DFT results

Compound  Symmetry  Case  Functional  Remark  Median optical transition energy [eV]
Ge2PbSi5  Pmm2, #25  at a pressure of 4 GPa  TASK  doubtful: so small a gap may close between the k-points  4.338